Calculated properties

ωB97M-V/C-PCM//B3LYP-D4 gives the aqueous cleavage of the Ge-F bond of Ge(OH)3-F by F⁻ (3 further explicit waters, etchant at 1 mol/L, associative path) (remark: this method missed its lab check) a ΔG of the reactant complex vs. separated reactants (25 °C) of -4.4 kJ mol⁻¹, an activation free energy from the separated reactants to the first transition state (Ge–F bond formation) at 25 °C of 5.7 kJ mol⁻¹, a Gibbs free energy of the intermediate (adduct) relative to the separated reactants at 25 °C of -31.4 kJ mol⁻¹, a ΔG‡(TS2) with respect to the separated reactants for Ge–F bond scission at 25 °C of 2.5 kJ mol⁻¹ and a free energy of the product complex with respect to the isolated reactants at 25 °C of -3.8 kJ mol⁻¹.
r2SCAN+rVV10 on rev-vdW-DF2 geometries predicts that an ordered monolayer of the carboxylic acid C19H38O2 (R-COOH → RCOO* + ½ H2, R = octadecyl) on clean Co(0001) (5.44 molecules per nm², 2 per cell) (remark: not checked against measurements; uncertain by about 0.2 μB) has an adsorption-induced change in the spin magnetic moment of the ferromagnetic slab of 0.2 μB per molecule.
hybrid DFT (HSE06) predicts that interstitial H in amorphous In-Si-O with an In/Si atomic ratio of 5/1 (mean over sites) (remark: a learned potential made the glass; not checked against measurements; leaves out levels buried in the valence band, so may be too shallow; some of its traps are shallow in r2SCAN, and may ionise in a larger cell) has an occupied single-particle defect level vs. conduction band minimum, q = -1, hydroxyl adjacent to two trapped electrons of -0.68 eV.
r2SCAN+rVV10 on rescaled r2SCAN geometries gives C bound to the Nb vacancy in diniobium nitride [No. 162] (C next to 5 Nb and 2 N, including the vacancy's formation, C taken from CH4 with release of H2, removed Nb referred to the pure element) (remark: not checked against measurements; a site further from the vacancy may bind it more) a solution energy E_sol excluding zero-point energy of 3.79 eV and a solution energy with zero-point vibrational energy (ZPVE) evaluated at the r2SCAN level of 3.23 eV.
a collision-limit estimate on r2SCAN-D4//PBE0-D3(BJ) predicts that the gas-phase reaction GaMe2(CF3) → GaMe2 + CF3 (remark: not checked against measurements) has an upper-bound log10 k(p→∞) at 200 °C, with k in s⁻¹ of -14.1, an upper-bound log10 k(p→∞) at 300 °C, with k in s⁻¹ of -8.4 and an upper-bound log10 k(p→∞) at 400 °C, with k in s⁻¹ of -4.4.
hybrid DFT (HSE06) predicts that a substitutional tungsten impurity in c-silicon (charge -1, spin 1/2, about D2d symmetry, nucleus: W with 4 Si at 2.41 Å, part of the defect and with the most spin) (remark: transition-metal guests' couplings missed their lab check; the orbital term is left out, and may be large; the isotropic part lacks core polarization; in a test radical the isotropic part was over 25% off the all-electron value) has an axial hyperfine parameter b for ¹⁸³W (with A∥ = a + 2b) of 15.2 MHz.
HSE06-D3(BJ)//r2SCAN+rVV10 predicts that the reaction O-H* + O-AlMeCl* → (O)2AlCl* + CH4 (later ligand exchange; following O-H* + AlMe2Cl → O-AlMeCl* + CH4; the grafted Al is bonded to one O and one OH of the surface) on hydroxylated hexagonal La2O3(0001), with 10.0 OH per nm² (1.20 nm² cell) (remark: not checked against measurements; includes a rearrangement after desorption) has a product desorption energy of -0.44 eV.
rev-vdW-DF2 on r2SCAN+rVV10 geometries gives the reaction Si-O + H2S → Si-SH + H-O of one molecule with one Si-O bond in organosilicate glass (SiCOH) with one methyl group to each Si (modelled as Si22C22O33H66) (at one 1.63 Å bond picked for a low transition state, with the attacked Si bonded to 3 O and 1 C, and the leaving O to 2 Si at an angle of 132° to the bond) (remark: not checked against measurements; the glass is a bond-switching model) a pre-reaction complex (PRC) formation energy from the free gas molecule and the empty glass host of -0.37 eV.
HSE06 ΔSCF on r2SCAN+rVV10 geometries predicts that a Ti atom (in C9H21O3Ti; bonded to 3 O, and to 3 O of the surface) of the adsorbed product of the step O-H* + Ti(OiPr)4 → O-Ti(OiPr)3* + iPrOH on chlorinated α-Al2O3(0001) surface holding 5.1 bridging OH and 5.1 terminal Cl per nm² (coverage 0.73 per nm²) (remark: its lab check passed, but had no case like this; its calibration, in a metal, may not carry over; the product may have lower forms; less sure, as electrons probably drifted into a level that the hole pulls down; less sure for a transition metal in a compound) has a Ti 2p3/2 core-level binding energy (CLBE, from the surface's pre-adsorption vacuum level, aligned to one measured peak) of 465.12 eV.
DFT (PBEsol) predicts that the band of the O-H stretch of OH bonded to Ga (2 modes per cell) at the reacting site before the step O-H* + O-AlCl2* → (O)2AlCl* + HCl (earlier: AlCl3 monomer binds at O-H and loses Cl as HCl) on amorphous InGaZnO4 with 6.9 OH per nm² (1.2 nm² cell) (remark: one small patch, and a learned potential made the glass; other bonds also changed, which the equation doesn't show) has a d_avg of the bonds involved in the stretching mode of 0.973 angstrom.
ωB97X-D3(BJ) predicts that the transition state of the gas-phase protolysis NbH3Cp2 + HCl → NbH2Cp2Cl + H2 (singlet path) has a r_Nb–H (breaking bond) of 2.51 angstrom, a MBO of the breaking Nb–H bond of 0.17, a r_H–Cl (breaking bond) of 2.30 angstrom, a MBO of the breaking H–Cl bond of 0.05, a Nb-Cl distance (forming bond) of 3.08 angstrom and a Mayer bond order of the forming Nb-Cl bond of 0.45.
ωB97M-V//ωB97X-D3(BJ) predicts that ReF6 + N2H4 → Re(NH2NH)F5 + HF (gas-phase protonolysis) (remark: this method missed its lab check on activation energies; strong spin-orbit coupling is left out) has a Δ‡H at 298 K (doublet PES, referenced to separated reactants) of 8.8 kJ mol⁻¹.
rev-vdW-DF2 predicts that AlH2(Me-amd) adsorbed on Al-terminated Ni2Al3(10-11) (Me-amd: N,N'-dimethylacetamidinate) has a d_C–C of the adsorbed species of 1.53 angstrom and a r_max(Al–H), adsorbate-internal bonds of 1.77 angstrom.
HSE06-D3(BJ)//r2SCAN+rVV10 with a CCSD(T) cluster correction gives the etch step (*O)3SiH + H2O(g) → (*O)2SiH(OH) + *OH (H2O breaking the Si-O back bond) on Si-H-terminated α-cristobalite SiO2(101) with 4.9 Si-H nm⁻² (1.63 nm² cell) (remark: not checked against measurements) an E_ads = E(surface + reactant) − E(surface) − E(reactant) of -0.22 eV and an energy of the product state with respect to the non-interacting reactants of 0.57 eV.
CCSD(T)//ωB97X-D3(BJ) predicts that the electron-induced loss of a singly charged chlorine cation from gas-phase ZrCl4(CO) leaving neutral ZrCl3(CO) and 2 free electrons (remark: not checked against measurements) has a thermodynamic threshold energy at 0 K of 17.51 eV.
DFT (r2SCAN) gives a Zn atom (bonded to 4 O at 1.88 to 2.32 Å) in amorphous indium gallium zinc oxide with an atomic ratio of In:Ga:Zn = 1:1:2 (defect-free, quenched sample 7) (remark: such values missed their lab check; a learned potential made the glass) a ⁶⁷Zn quadrupolar coupling constant C_Q of 33.9 MHz and an asymmetry parameter of the nuclear quadrupole interaction of 0.47.
DFT (PBEsol) predicts that Zr at the coincidence interface of Rh(111) with Ta-terminated WC-type TaN(0001) (one solute atom per 1.00 nm², matched at 16:13 surface cells, rotated by 13.9°, TaN strained by 1.5% and 1.5%) (remark: not checked against measurements; an idealized interface, with no sites tried inside the TaN) has a ΔE_seg for the most stable segregation site, bulk Rh substitutional reference (negative = attractive) of 0.01 eV.
DFT (r2SCAN) predicts that monoclinic P21/c ZrO2 with 12.5% cation-site Sc doping and 3.12% of O sites vacant for charge compensation (clamped to the polar phase's (001) plane at +2% biaxial strain, in its own lowest orientation, one quasi-random Zr28Sc4O62 cell) (remark: not checked against measurements; the polar phase is strongly distorted) has a total energy difference with respect to the Pca2_1 ferroelectric film of -75.8 meV per formula unit.
ωB97M-V//r2SCAN+rVV10 predicts that the reaction N-H* + MoO2Cl2 → N-MoO2Cl* + HCl (first ligand exchange) on aminated monoclinic HfO2(001), with 3.8 bridging NH2 and 3.8 bridging OH per nm² (1.06 nm² cell) (remark: r2SCAN+rVV10 missed its lab check on barriers; a higher saddle may lie on the way; a lower path may exist; the path ends above the lowest product, and the step's own rise may be far lower) has an E_a,overall incl. desorption (largest energy increase from any state to a later one) of 2.15 eV.
RPBE//rev-vdW-DF2 gives the bond-breaking step SiH4* → SiH3* + H* on fluorine-precovered rhodium (111), 11.9 F nm⁻² (1.01 nm² cell) (remark: it may split as it lands) an E_TS − E_IS, with the adsorbed reactant as initial state of 1.17 eV.
ωB97X-D3(BJ) gives gaseous Ga(OH)(Me-amd)2⁺ (doublet, cation of: bis(N,N'-dimethylacetamidinato)(hydroxo)gallium) a largest angle subtended at Ga by N and O of 134 deg.
DFT (r2SCAN) gives a fluorine divacancy (V_F–V_F) in fluorite calcium fluoride (charge 0) (remark: leaves out electrons in basins with no nucleus) a 2-atom average of the Ca net atomic charge (Bader) at 2.0 Å from the defect center of 1.45 e, a 7-atom average of the F net atomic charge (Bader) at 3.0 Å from the defect center of -0.87 e, a Bader charge of one F atom 3.1 Å from the defect center of -0.87 e, a 4-atom average of the Ca net atomic charge (Bader) at 3.3 Å from the defect center of 1.64 e, a 2-atom average of the F net atomic charge (Bader) at 4.0 Å from the defect center of -0.87 e and a 4-atom average of the F net atomic charge (Bader) at 4.1 Å from the defect center of -0.85 e.
LAK ΔSCF on r2SCAN geometries predicts that a Zn atom (with a share of the trapped electrons; neighbours O at 2.00, 2.18 and 2.19 Å; nearest metal Ga at 2.52 Å; 1.5 Å from the defect) at an O vacancy (charge 0; the missing O was bonded to 2 Ga and 1 Zn; nearest metals Zn at 1.5 Å, Ga at 1.9 Å, Ga at 2.4 Å, Zn at 3.2 Å and Zn at 3.4 Å) in amorphous oxide of Ga and Zn in the atomic ratio 1:2 (remark: not checked against measurements; a learned potential made the glass) has a Zn 2p core-level binding energy shift relative to the Zn average in the defect-free film of 0.59 eV.
r2SCAN+rVV10//rev-vdW-DF2 predicts that solid Fe(C5Me5)(C4H4N) (C4H4N has SMILES c1cc[n-]c1) (molecular crystal, space group P21/c, 4 formula units per primitive cell, an ordered model of a disordered crystal) (remark: the same calculation in rev-vdW-DF2 missed its lab check on differences between like compounds) has an electronic sublimation energy (no vibrational corrections) of 104.9 kJ mol⁻¹ and a ΔH_sub(298 K) of 99.2 kJ mol⁻¹.
r2SCAN on HSE06 geometries predicts that Ta on Al's site in wurtzite AlN [P63mc] (charge +1, spin 1/2, about Cs symmetry, nucleus: Al with 4 N at 1.87 to 1.91 Å, 3.03 Å from the atom with the most spin) (remark: the sign means little, as η is near 1) has an aluminum-27 nuclear quadrupole coupling eQV_zz/h of 4.55 MHz.
r2SCAN on r2SCAN+rVV10 geometries gives a C atom (in C5H7O2; bonded to H and 2 C) of reacted acetylacetone (enol) (split into C5H7O2 (on Ga) and H (on O)) on OH-terminated β-Ga2O3(010) with 5.8 terminal and 5.8 bridging hydroxyls per nm² (coverage 0.73 per nm²) (remark: other products may be lower) a ground-state QTAIM charge of C of -0.08 e, a Bader charge of C with the core hole (hole charge included) of -1.23 e and a Bader electrons gained by the adsorbate upon core-hole creation (overestimates the charge transfer) of 0.15.
hybrid DFT (HSE06) gives iodine at the antimony position in zinc-blende indium(III) antimonide (remark: this method missed its lab check) a most positive thermodynamically stable charge state of 2 e and a minimum stable charge state of 0.00 e.
r2SCAN with HSE06 band edges predicts that a platinum interstitial in gallium aluminum phosphide GaAl3P4 [No. 215] (an ordered alloy) (remark: a lower state may be missing; a charge may not be stable) has a most positive thermodynamically stable charge state of 2 e.
harmonic transition-state theory on optB88-vdW//rev-vdW-DF2 gives the reaction AlH(CH3)2* → AlH(CH3)* + CH3* on Al/Co-terminated CoAl(110) precovered with 6.6 CH3 per nm² (0.91 nm² cell) (remark: the same calculation in rev-vdW-DF2 missed its lab check on clean surfaces' barriers; the layer rearranges into a higher form than its reference, and a lower one may exist; the saddle has no imaginary mode on a rigid slab) a log10 of the forward rate constant in s⁻¹ at 200 °C of -1.0, a log10 of the forward rate constant in s⁻¹ at 300 °C of 1.2, a log10 of the forward rate constant in s⁻¹ at 400 °C of 2.9 and a log₁₀(k_−1/s⁻¹), reverse step, per site with θ = 1 for each reacting adsorbate, T = 300 °C of 4.0.
DFT (PBEsol) predicts that the band of the W-O stretch of O bonded to Mo and W (mixed with the Mo-O stretch of O bonded to Mo and W; one mode per cell) at the reacting site after the step MoO2Cl2 → MoO2Cl* + Cl* on bare W(110) (1.1 nm² cell) (remark: the product may have lower forms) has a d_avg of the bonds involved in the stretching mode of 1.944 angstrom.
binary-encounter-Bethe (BEB) theory on G0W0 levels//ωB97X-D3(BJ) gives gaseous SiFClI2 (name: chlorofluorodiiodosilane) (remark: this method missed its lab check) a peak electron-impact total ionization cross section (TICS) of 17.1 Å².
DFT (r2SCAN) predicts that In_i migration in sphalerite (zinc(II) sulfide) (path: the lowest for long-range travel, charge +1) (remark: a rival form or path lies close; not checked against measurements) has a migration barrier at a hydrostatic volumetric strain of -1.5% of 0.424 eV, a migration barrier at a hydrostatic volumetric strain of +1.5% of 0.356 eV, an E_m at -2% biaxial (001) in-plane strain, most favourable orientation of 0.395 eV, an E_m at +2% biaxial (001) in-plane strain, most favourable orientation of 0.338 eV, a migration energy at -1% strain under uniaxial stress along [110], most favorable orientation of 0.366 eV and a migration energy at +1% strain under uniaxial stress along [110], most favorable orientation of 0.347 eV.